Calculated properties

At the DD-PBE0 on HSE06 geometries level, Re replacing Ga in gallium mononitride (charge +3, spin 1/2, about Cs symmetry, nucleus: Ga with 4 N at 1.91 to 2.08 Å, 3.25 Å from the atom with the most spin, mean of 2 alike) (remark: the isotropic part lacks core polarization) shows an isotropic hf interaction constant a of ⁶⁹Ga of 63.8 MHz and a b(⁶⁹Ga) (axial hf term, A∥ = a + 2b) of 6.03 MHz.

At the ωB97M-V//ωB97X-D3(BJ) level, the gas-phase ligand exchange Ir(EtCp)(CO)2 + AlH3 → IrH(CO)2 + AlH2(EtCp) (remark: not checked against measurements) shows an enthalpy change from reactants to products at 298 K of 117.5 kJ/mol, a ΔG<sub>rxn</sub> (100 °C, 1 bar) of 100.0 kJ/mol, a ΔG<sub>rxn</sub> (200 °C, 1 bar) of 94.7 kJ/mol, a ΔG<sub>rxn</sub> (300 °C, 1 bar) of 89.3 kJ/mol and a ΔG<sub>rxn</sub> (400 °C, 1 bar) of 83.8 kJ/mol.

At the r2SCAN ΔSCF level, an O atom (bonded to 3 Hf at 2.04 to 2.09 Å; 3.0 Å from the defect's centre; 4.4 Å into the monoclinic HfO2(010) from the electrode's outer plane) at Si on Hf's site (2.0 Å into the monoclinic HfO2(010) from the electrode's outer plane) in a stack of W(110)/m-HfO<sub>2</sub>(010)/W(110) stack with 5.6 extra O atoms per nm² (remark: atoms' shifts narrowly missed their lab check; one small model of the interface; includes a wider rearrangement of the stack; the oxide's binding energies are probably too high) shows an O 1s CEBE (zero at E<sub>F</sub>, scale calibrated to one measured line) of 530.76 eV.

According to r2SCAN+rVV10, the reaction Si-CH3 + CH3OH → Si-OCH3 + CH4 of one molecule with one Si-CH3 bond in Si<sub>22</sub>C<sub>22</sub>O<sub>33</sub>H<sub>66</sub> supercell representing low-k OSG (SiCOH) with one terminal methyl per Si (transition state for one representative 1.86 Å Si–C bond, attacked Si coordinated by 2 O and 2 C, leaving C by 3 H and 1 Si at 110°, 111° and 112° to that bond) (remark: the glass is a bond-switching model) has a Bader charge on the attacked Si atom of 3.07 e, a net Bader charge on the departing C of -0.59 e, a Bader charge of the oxygen from the molecule of -1.27 e and a q<sub>Bader</sub>(transferred H) of 0.40 e.

According to r2SCAN molecular dynamics, one impact of a neutral 15 eV He atom on clean W(100) surface (incidence: normal, impact parameters: 1.18 Å (first-layer W) and 1.37 Å (W, 1.5 Å deep), slab temperature: 0 K, depth origin: topmost host atom, positive downward) (remark: one trajectory, not a mean) has a projectile's kinetic energy 614.8 fs into the simulation of 0.63 eV.

At the DFT-PBEsol level, the Σ13 (320)[001] symmetric tilt grain boundary in fcc Cu (pulled along its normal at 0 K with the lateral lattice held, 50-site bicrystal 3.6 Å across at its narrowest with boundaries 13 Å apart, 450 eV cutoff, strain counted from the clean bicrystal's length, tension positive) shows an axial stress at an applied strain of 0% of -1.0 GPa, an axial stress at an applied strain of 3% of 4.8 GPa, an axial stress at an applied strain of 6% of 9.5 GPa, an axial stress at an applied strain of 9% of 13.2 GPa, an axial stress at an applied strain of 12% of 16.2 GPa and an axial stress at an applied strain of 15% of 18.5 GPa.

At the DFT-HSE06 level, Ta on Hf's site next to Zr on Hf's site in HfO2 [Pca21] (charge 0, spin 1/2, about C1 symmetry, nucleus: Zr with 7 O at 2.04 to 2.28 Å, part of the defect, 3.77 Å from the atom with the most spin) (remark: hardly checked against measurements for such a metal; the electron may be partly the host's own; the isotropic part lacks core polarization) shows a ⁹¹Zr anisotropic hyperfine coupling constant b (A∥ = a + 2b) of 0.55 MHz.

At the r2SCAN+rVV10 level, the band of the bend of CH bonded to two C, Ir and Ru (the 3rd highest in wavenumber of 3 such; 2 modes per cell) at the reacting site after the step Ru(EtCp)2 → C14H17Ru* + H* (Ru(EtCp)2 dissociates at a C-H bond of an ethyl's CH3) on clean Ir(111) surface (1.0 nm² surface cell) (remark: such values missed their lab check in r2SCAN+rVV10; the product may have lower forms) shows a harmonic band position averaged over modes with intensities as weights of 499 cm-1 and a harmonic vibrational frequency upon H-to-D isotopic substitution of 437 cm-1.

According to B3LYP-D4/C-PCM with no outer waters, [Mg(C<sub>6</sub>H<sub>4</sub>O<sub>2</sub>)(OH)(H<sub>2</sub>O)<sub>2</sub>]⁻(aq) (trigonal bipyramidal, singlet, ligand bound by 2 phenolic O; ligand, in any protonation state: catecholate) has a shortest bond length from Mg to the ligand's phenolic O of 2.000 Å, a longest bond length from Mg to the ligand's phenolic O of 2.030 Å, a Mg–OH bond length of 1.949 Å, a shortest Mg–OH2 bond length of 2.095 Å and a maximum Mg–O distance to coordinated water of 2.143 Å.

According to harmonic transition-state theory on RPBE//rev-vdW-DF2, the reaction Al(C2H5)(Cp)* → Al(C2H5)* + (Cp)* on Al/Sc-terminated Al3Sc(111) has a log10 k<sub>f</sub>(200 °C) in s⁻¹ of 10.7, a log10 k<sub>f</sub>(300 °C) in s⁻¹ of 11.0, a log10 k<sub>f</sub>(400 °C) in s⁻¹ of 11.2 and a log10 of the reverse rate coefficient in s⁻¹ per surface site at 300 °C, for unit coverages of the reacting species of 2.9.

At the DFT-r2SCAN level, Fe on B's site at the As core of the 30° Shockley partial in boron monoarsenide [F-43m] (Burgers vector 1/6⟨112⟩, line along ⟨110⟩, glide plane (111), core structure: glide set, with its core atoms paired along the line, one defect per 13.5 Å of line) (remark: this method missed its lab check in Si; the core shifts or is rebuilt, so it depends on the defects' spacing; includes the potential of a charged line, which depends on the cell) shows a defect–dislocation interaction energy at defect charge q = -1, with attraction counted as positive of 1.60 eV and a defect–dislocation interaction energy at defect charge q = -2, with attraction counted as positive of 2.36 eV.

According to DFT-r2SCAN, a threefold-coordinated C adatom atop a second-layer C, bonded to three Si and carrying a dangling bond, near the SiO<sub>2</sub>/4H-SiC interface on the polar faces (0.5 Å into the amorphous SiO2 from interface 1, the Si face, (0001), of 4H-SiC against SiO2, total charge 0, reaction: C• + HF → C-F + H) (remark: one path at one site in one model; a route with other bond changes is lower; the released atom ends up bonded, not free; an end point may not be fully relaxed; more than one step, with one saddle converged; not checked against measurements) has an energy of the transition state with respect to the neutral dangling bond plus free HF of 1.22 eV.

According to r2SCAN+rVV10, a shorted capacitor of wurtzite Ga0.67Sc0.33N (0001) between Ir-ended IrAl(001) electrodes (8 cation planes thick, ordered alloy with zigzag chains of the rarer cation, CsCl-type IrAl strained to fit the film, abrupt single-domain model) (remark: this method missed its lab check; includes any change in the interface's bonding) has a ferroelectric modulation of the electron barrier height (polarisation away from minus towards the electrode) of 0.19 eV and an effective screening length λ<sub>eff</sub> of 0.008 Å.

At the DD-PBE0 on HSE06 geometries level, a pair made of Mg replacing Si and P replacing Si in 4H-carborundum (4H polytype, charge +1, spin 1, on the quasi-cubic site of Si and the quasi-cubic site of Si, about C1 symmetry, nucleus: Mg with 4 C at 2.08 to 2.15 Å, part of the defect, 2.15 Å from the atom with the most spin) (remark: the isotropic part lacks core polarization) shows an isotropic part of the ²⁵Mg hyperfine tensor of 6.39 MHz and a b(²⁵Mg) = (A∥ − a)/2 of 1.67 MHz.

According to rev-vdW-DF2//r2SCAN+rVV10, the removal of one surface atom as AuF3(g) on Au(100) surface carrying 5.9 adsorbed fluorine atoms per nm², with no termination before adsorption (1.34 nm² supercell) (remark: not checked against measurements; an upper bound) has a minimum removal energy over the sites sampled, any ligands coming from the surface of 3.60 eV.

According to r2SCAN-D4/SMD//B3LYP-D4, aqueous H<sub>2</sub>O<sub>2</sub> oxidation of Si–H in Si(OH)<sub>3</sub>-H with F⁻ present (3 extra waters included explicitly, relative to the preassociated etchant at 1 M, multistep oxidation path) (remark: this method missed its lab check) has a maximum Gibbs energy rise from the reactants or any minimum to a later transition state at 25 °C of 68.1 kJ/mol and a log10 of the Eyring rate constant per bond (s⁻¹) at 25 °C and 1 M preassociated etchant of 0.9.

According to DFT-r2SCAN, Nb_i in amorphous Ti<sub>35</sub>Al<sub>15</sub>N<sub>50</sub> (relaxation started from the biggest holes in the network, averaged over sites) (remark: a learned potential made the glass) has a Bader charge of Nb at the transition state of the easiest hop of 1.41 e, a V<sub>Bader</sub>(Nb) at the lowest-barrier saddle point of 14.6 Å^3, a Nb magmom at the transition state of the easiest hop of 0.1 μ_B and a nearest-neighbor distance of Nb at the saddle point of the lowest-barrier hop of 2.08 Å.

At the DD-RSH-CAM level, interstitial Ru in MgAl2O4 spinel [Fd-3m] (remark: a lower state may be missing; this method missed its lab check on levels) shows a ZPL energy for electron capture by the +3 charge state of 5.44 eV, a reorganisation energy λ for electron capture by a centre of charge +3 of 1.08 eV, a mean phonon energy ħω for electron capture at q = +3 of 90 meV, a classical barrier for nonradiative electron capture in the +3 charge state of 4.42 eV, a vertical emission energy for radiative electron capture by the +3 state of 4.36 eV and an emission linewidth at 300 K for electron capture by the +3 charge state of 0.75 eV.

At the DFT-r2SCAN level, N-on-O substitution close to the Al<sub>2</sub>O<sub>3</sub>/Al<sub>0.25</sub>Ga<sub>0.75</sub>N(0001) heterointerface (in a-Al<sub>2</sub>O<sub>3</sub>, 1.0 Å from interface 1 with the Ga face (0001) of Al<sub>0.25</sub>Ga<sub>0.75</sub>N, bonded to 2 Al and 1 Ga) (remark: one site in one model; not converged with the cell's size; the same calculation in HSE06 missed its lab check) shows an effective U for charge state 0 of 1.78 eV.

According to r2SCAN+rVV10 on rev-vdW-DF2 geometries, an ordered monolayer of the sulfonic acid C8H18O3S (R-SO3H → RSO3* + ½ H2, R = octyl) on bare RuAl(110) (3.99 molecules per nm², 1 per cell) (remark: this kind of calculation missed its lab check; r2SCAN+rVV10's magnetism here may be an artefact; such changes were mostly too negative) has a coating-induced work function change of -0.59 eV.

According to HSE06-D3(BJ)//r2SCAN+rVV10 with a CCSD(T) cluster correction, the etch step (*N)SiF3 + HF(g) → *NH + SiF4(g) (HF breaking the last Si-N back bond; once the site has reacted with 2 HF) on β-Si<sub>3</sub>N<sub>4</sub>(0001) with 6.0 × 10¹⁴ F/cm² and 6.0 × 10¹⁴ NH/cm² (cell area 1.50 nm²) (remark: not checked against measurements) has a binding energy of the reactant to the surface (negative if bound) of -0.28 eV, an E(separated products) − E(separated reactants) of -0.79 eV, an energy of reaction from infinitely separated reactants to surface-bound products prior to desorption of -1.04 eV and an E<sub>des</sub> of the gaseous product of 0.24 eV.

At the rev-vdW-DF2 level, a bilayer of WSiGeN4 (N-Si-N-W-N-Ge-N from the bottom) on WSiGeN4 (N-Ge-N-W-N-Si-N from the bottom) in AbBcBbA BcCaCcB stacking (stacking written from the bottom layer up, anion sites capitalized) (remark: not checked against measurements) shows an interlayer spacing d (between the facing atomic planes) of 2.990 Å, an out-of-plane potential difference (top minus bottom, in vacuum) of 168.7 mV, an interlayer shear mode of rigid layers of 14.7 cm-1, an ω<sub>LBM</sub> (rigid layers) of 25.5 cm-1 and an atom-averaged electrostatic potential of the upper layer minus that of the lower layer of 165.0 mV.

According to DFT-r2SCAN, a Ga atom (bonded to 4 O; to 5 O without the defect; 2.22 Å from the defect) at an O vacancy holding one H (charge +1; as H on metal; the missing O was bonded to 1 In and 3 Ga; nearest metals Ga at 1.9 Å, Ga at 1.9 Å, Ga at 2.2 Å, In at 2.3 Å and Ga at 3.4 Å) in amorphous oxide of In and Ga in the atomic ratio 1:2 (remark: such values missed their lab check; a learned potential made the glass; the sign means little, as η is near 1) has a ⁷¹Ga quadrupole coupling constant (C_Q) of -19.9 MHz and a quadrupolar asymmetry parameter η<sub>Q</sub> of 0.94.

At the B2GP-PLYP-D3(BJ)//ωB97X-D3(BJ) level, the gas-phase dissociative electron attachment e⁻ + InMe2(iPr-amd) → InMe2⁻ + iPr-amd (iPr-amd: N,N'-diisopropylacetamidinato) (remark: not checked against measurements) shows a thermodynamic threshold (T = 0 K) of 2.70 eV.

According to DFT-r2SCAN, a pair made of N replacing S and Re replacing Mo in 2H-moly disulfide [P6<sub>3</sub>/mmc] (2H polytype, at the measured lattice, charge 0, atom: N with 1 Re at 2.02 Å and 2 Mo at 2.03 Å, part of the defect) has a net Bader charge on N in the ground state of -1.08 e.

At the PBE0-D3(BJ)//ωB97X-D3(BJ) level, the reactant complex of the gas-phase oxidative addition Ir(hfac)(CO) + HI → IrH(hfac)I(CO) (singlet; hfac: hexafluoroacetylacetonate) (remark: not checked against measurements) shows a ΔH(298 K) relative to separated reactants of -138.3 kJ/mol.

According to DFT-r2SCAN, the In-Ni pair (In on Ag's site and Ni on Ag's site) in metallic silver [Fm-3m] (108-site supercell, pair separation 2.76 Å, lattice-site separation 2.90 Å, 4 common host neighbors) (remark: this method missed its lab check on indium's pairs in Cu and Ag) has a binding energy of the complex (positive if association is favoured) of 0.107 eV.

At the HISS level, N replacing O in rutile germanium(IV) oxide (spin-polarized, total moment 0 μB at charge state +3 and 1 μB at charge state +2) (remark: it has rearranged away from the named sites; one charge is never the lowest (negative U); the same atoms are lower as another defect; a lower electronic state was found; from an extrapolated curve; such values missed their lab check) shows a Franck–Condon shift d<sub>FC</sub> in charge state +2, from the geometry of charge state +3 of 5.65 eV.

According to DFT-r2SCAN, interstitial Ca in cubic yttrium sesquioxide [Ia-3] (in the lowest-energy configuration along its migration path) (remark: not checked against measurements) has a relaxation volume in charge state +2 with the Fermi level at the valence band maximum of 10.5 Å^3 and a ΔV<sub>rel</sub> (q = +2, E<sub>F</sub> = E<sub>C</sub>) of 19.2 Å^3.

At the RPBE//r2SCAN+rVV10 level, the etch step (*P)2(*PH)InBr → the surface without it + InBr(g) (InBr leaving; once the site has reacted with 1 HBr) on adsorbate-free InP(110) (1.47 nm² supercell) (remark: not checked against measurements) shows an energy change of reaction through to fully separated products of 1.55 eV.

According to transition-state theory with Eckart tunneling on ωB97M-V//ωB97X-D3(BJ), the gas-phase reaction Hf(CH3O)(MeCp)2(CH3) + HOSiH2OSiH2OH → Hf(OSiH2OSiH2OH)(CH3O)(MeCp)2 + CH4 (path: direct proton transfer from the second OH; second reactant: a molecular model of a pair of neighbouring silanols; surface modeled: silica) (remark: not checked against measurements; overstated, as the saddle lies below the reactants) has a base-10 logarithm of the limiting high-pressure rate constant k<sub>∞</sub> in cm³ molecule⁻¹ s⁻¹ at 100 °C of -19.1, a base-10 logarithm of the limiting high-pressure rate constant k<sub>∞</sub> in cm³ molecule⁻¹ s⁻¹ at 200 °C of -19.0, a base-10 logarithm of the limiting high-pressure rate constant k<sub>∞</sub> in cm³ molecule⁻¹ s⁻¹ at 300 °C of -18.8 and a base-10 logarithm of the limiting high-pressure rate constant k<sub>∞</sub> in cm³ molecule⁻¹ s⁻¹ at 400 °C of -18.7.

At the DFT-HSE06 level, a Ga dangling bond (backed by three N) near the interface of Al2SiO5 on GaN(0001) (0.9 Å into the GaN from interface 1, the Ga face, (0001), of GaN against Al2SiO5, total charge 0, reaction: among the atoms of Ga• + H2, a step that breaks H-H and forms Ga-H) (remark: one path at one site in one model; the end was held apart, and is no minimum; not checked against measurements) shows an energy of the final state with respect to the neutral dangling bond plus free H<sub>2</sub> of 1.54 eV.